Relaxed structures from a DFT study of the aqueous cleavage of the Si-O bond of Si(OSiH3)F2-OSiH3 (a cluster model of SiO2) by H3PO4; 6 further explicit waters

They can include metastable forms and fragments. Learned potentials proposed many of the starting structures.

The reactants' complex (2 F, 21 H, 12 O, 1 P and 3 Si atoms, singlet), relaxed in B3LYP-D4 in a continuum of water:
39
pbc="F F F"
F -2.626 1.32 -0.137
Si -3.042 -0.157 0.294
F -4.615 -0.203 -0.006
O -2.328 -1.21 -0.676
Si -2.021 -2.806 -1.034
O -2.866 -0.402 1.855
Si -2.043 -0.262 3.289
O 0.651 -2.017 0.998
P 1.066 -0.59 0.528
O -0.157 0.281 0.958
O 2.289 -0.192 1.442
O 1.4 -0.5 -0.927
O 3.006 2.271 0.907
O 0.23 2.785 0.771
O -0.506 0.399 -2.668
O 1.657 -4.055 -0.221
O 2.701 1.852 -1.728
O 0.101 2.949 -1.952
H -0.736 -2.862 -1.757
H -1.967 -3.587 0.22
H -3.118 -3.3 -1.896
H -3.044 -0.503 4.353
H -1.491 1.101 3.427
H -0.982 -1.285 3.369
H 1.083 -2.799 0.509
H -0.028 1.307 0.89
H 2.638 0.747 1.288
H 3.05 2.226 -0.088
H 3.842 2.652 1.214
H 0.143 2.955 -0.2
H 1.194 2.833 0.945
H -1.349 0.054 -2.338
H 0.166 0.013 -2.055
H 2.628 -4.074 -0.207
H 1.42 -4.021 -1.163
H 1.909 2.4 -1.916
H 2.316 0.969 -1.526
H -0.25 2.078 -2.272
H -0.324 3.633 -2.49

The products' complex (2 F, 21 H, 12 O, 1 P and 3 Si atoms, singlet), relaxed in B3LYP-D4 in a continuum of water:
39
pbc="F F F"
F -2.572 -1.136 -0.519
Si -1.955 -0.363 0.727
F -2.807 -0.887 1.971
O -2.17 1.203 0.589
Si -1.682 2.762 0.3
O -0.528 0.486 -2.071
Si -1.605 0.951 -3.245
O 0.303 -3.001 1.941
P 0.593 -1.538 1.952
O 1.974 -1.087 1.533
O 0.209 -0.943 3.362
O -0.415 -0.788 0.924
O 2.513 -1.045 -0.962
O -0.643 -3.909 -0.434
O 0.182 1.661 3.326
O 1.95 1.405 -1.314
O 0.391 -2.062 -2.054
O 2.178 1.654 1.446
H -0.21 2.837 0.311
H -2.262 3.61 1.363
H -2.211 3.166 -1.021
H -1.252 2.331 -3.647
H -1.51 0.036 -4.409
H -2.995 0.935 -2.727
H 0.457 2.093 4.15
H 2.228 0.669 1.524
H 0.224 0.071 3.418
H 1.735 -1.52 -1.415
H 2.338 -1.128 0.048
H -0.335 -3.622 0.464
H -1.611 -3.869 -0.394
H 0.913 1.831 2.682
H -0.255 -0.468 -2.058
H 2.36 -0.034 -1.162
H 1.005 1.266 -1.558
H -0.035 -2.76 -1.474
H 0.502 -2.463 -2.929
H 1.953 1.673 -0.366
H 3.044 1.984 1.73

An intermediate (2 F, 21 H, 12 O, 1 P and 3 Si atoms, singlet), relaxed in B3LYP-D4 in a continuum of water:
39
pbc="F F F"
F -2.791 -0.737 -1.459
Si -1.238 -0.192 -0.968
F -1.776 1.348 -1.15
O -0.512 -0.96 -2.229
Si -0.959 -1.994 -3.433
O -1.466 -0.918 0.536
Si -2.818 -1.737 1.103
O 2.545 -0.236 -1.472
P 1.676 0.848 -0.941
O 0.307 0.42 -0.372
O 2.405 1.559 0.275
O 1.436 1.936 -2.054
O 1.956 -0.103 2.639
O -0.209 3.735 -1.121
O 0.82 -2.058 1.482
O 2.167 -2.696 -0.543
O 0.735 3.216 1.439
O -0.546 1.09 2.578
H -1.899 -1.341 -4.376
H -1.586 -3.215 -2.872
H 0.279 -2.367 -4.156
H -2.464 -2.12 2.489
H -3.075 -2.954 0.305
H -4 -0.849 1.122
H 2.373 0.405 1.916
H -0.884 0.471 1.902
H 1.843 2.26 0.737
H 1.346 -1.301 1.962
H 1.125 0.395 2.82
H 0.82 2.69 -1.758
H -1.005 3.175 -1.156
H -0.01 -1.627 1.139
H 1.371 -2.359 0.64
H 2.323 -1.806 -0.967
H 1.641 -3.206 -1.178
H 1.041 3.858 2.098
H 0.064 3.697 -0.175
H 0.186 2.552 1.926
H -1.222 1.121 3.273

An intermediate (2 F, 21 H, 12 O, 1 P and 3 Si atoms, singlet), relaxed in B3LYP-D4 in a continuum of water:
39
pbc="F F F"
F 2.511 -0.697 -0.88
Si 1.052 -0.896 0
F 1.798 -2.177 0.835
O 1.516 0.308 1.161
Si 2.57 0.259 2.424
O -0.468 -1.266 0.807
Si -0.767 -2.529 1.836
O 0.343 2.414 0.227
P 0.168 1.8 -1.233
O -1.088 2.265 -1.877
O 1.39 2.295 -2.087
O 0.239 0.271 -1.047
O -2.079 2.432 1.612
O -1.849 -2.163 -2.187
O 0.593 -2.15 -1.353
O -2.583 0.129 0.599
O 3.701 1.695 -1.054
O -2.936 0.366 -1.942
H 2.067 -0.605 3.519
H 2.699 1.648 2.929
H 3.906 -0.229 2.003
H -0.522 -3.838 1.182
H 0.025 -2.442 3.084
H -2.206 -2.438 2.183
H 0.837 1.738 0.791
H 4.437 1.714 -1.686
H 2.315 2.116 -1.706
H -2.692 3.13 1.334
H -1.231 2.629 1.158
H -2.403 -2.71 -1.608
H -0.383 -2.157 -1.658
H -1.693 -0.392 0.648
H 0.846 -3.067 -1.159
H -2.818 0.232 -0.387
H -2.427 1.063 0.996
H -2.252 -1.263 -2.152
H 3.474 0.746 -0.941
H -2.302 1.128 -2.056
H -3.789 0.639 -2.313

An intermediate (2 F, 21 H, 12 O, 1 P and 3 Si atoms, singlet), relaxed in B3LYP-D4 in a continuum of water:
39
pbc="F F F"
F 0.235 -1.854 -1.325
Si 0.757 -0.902 -0.012
F 1.361 -2.289 0.757
O 1.075 0.065 1.412
Si 1.823 -0.342 2.826
O 2.254 -0.525 -0.781
Si 3.585 -1.474 -0.982
O -0.057 2.282 0.935
P -0.437 1.931 -0.539
O -1.914 2.287 -0.794
O 0.336 2.815 -1.542
O -0.126 0.456 -0.763
O -1.767 -0.958 -2.993
O -2.072 0.441 2.71
O -0.938 -1.36 0.809
O 2.589 1.836 -2.062
O -3.645 1.196 0.682
O -3.061 -1.231 -0.591
H 1.079 -1.398 3.554
H 1.837 0.889 3.654
H 3.217 -0.789 2.602
H 4.296 -1.716 0.296
H 3.244 -2.783 -1.595
H 4.495 -0.742 -1.898
H 0.447 1.481 1.325
H -2.639 1.87 -0.173
H 1.29 2.458 -1.797
H -1.966 -1.646 -3.645
H -2.748 -1.078 -1.517
H -1.473 1.189 2.86
H -1.558 -0.175 2.147
H -0.961 -1.269 -2.531
H -0.913 -2.237 1.226
H 2.693 1.651 -3.009
H 2.492 0.948 -1.623
H -3.167 0.969 1.529
H -4.424 1.722 0.918
H -3.451 -0.386 -0.286
H -1.788 -1.334 0.214

An intermediate (2 F, 21 H, 12 O, 1 P and 3 Si atoms, singlet), relaxed in B3LYP-D4 in a continuum of water:
39
pbc="F F F"
F -2.163 0.929 1.978
Si -1.758 0.575 0.395
F -3.121 -0.279 0.181
O -1.656 2.144 -0.069
Si -1.681 3.645 0.628
O -1.389 0.201 -1.434
Si -1.143 1.347 -2.66
O -0.83 -2.305 2.223
P 0.171 -1.245 1.89
O 1.516 -1.713 1.353
O 0.386 -0.345 3.171
O -0.395 -0.28 0.753
O 1.638 -2.15 -1.132
O -2.046 -3.524 0.158
O 1.799 1.812 2.72
O 2.782 0.046 -1.797
O -0.884 -2.27 -1.829
O 3.23 0.372 0.872
H -2.995 3.901 1.261
H -1.444 4.618 -0.46
H -0.604 3.747 1.642
H -0.918 0.523 -3.868
H -2.347 2.181 -2.821
H 0.059 2.155 -2.369
H 1.261 2.5 2.299
H 4.141 0.187 1.149
H 0.92 0.502 3.02
H 0.687 -2.223 -1.467
H 1.582 -2.021 -0.098
H -1.839 -4.47 0.204
H -1.602 -3.116 0.95
H 2.381 1.453 2.007
H -1.218 -0.789 -1.649
H 2.042 -1.277 -1.494
H 3.009 0.312 -0.87
H -1.354 -2.81 -1.115
H -1.133 -2.647 -2.687
H 2.211 0.752 -2.138
H 2.706 -0.437 1.105

An intermediate (2 F, 21 H, 12 O, 1 P and 3 Si atoms, singlet), relaxed in B3LYP-D4 in a continuum of water:
39
pbc="F F F"
F -2.886 1.08 0.878
Si -1.895 0.079 0.062
F -2.835 -1.227 0.442
O -2.048 -0.06 -1.547
Si -1.655 0.677 -2.973
O -0.865 1.729 -0.191
Si -1.335 3.308 0.212
O -0.498 -2.988 1.388
P 0.093 -1.652 1.64
O 1.629 -1.555 1.346
O -0.102 -1.225 3.129
O -0.512 -0.493 0.763
O 2.223 -1.197 -1.057
O -1.315 -3.738 -1.104
O 0.39 1.27 3.531
O 1.623 1.486 -0.635
O 0.419 -2.357 -2.683
O 2.552 1.088 1.859
H -0.19 0.847 -3.092
H -2.313 2.003 -3.049
H -2.153 -0.192 -4.061
H -2.613 3.596 -0.465
H -1.454 3.447 1.677
H -0.251 4.17 -0.305
H 0.616 1.492 4.448
H 2.463 0.113 1.809
H 0.092 -0.24 3.339
H 1.561 -1.632 -1.662
H 1.884 -1.468 0.322
H -1.173 -4.694 -1.175
H -1.029 -3.502 -0.188
H 1.227 1.373 3.017
H 0.144 1.609 -0.393
H 2.043 -0.232 -1.115
H 2.001 2.228 -1.132
H -0.214 -2.894 -2.139
H 0.843 -2.992 -3.279
H 2.065 1.481 0.255
H 3.467 1.263 2.128
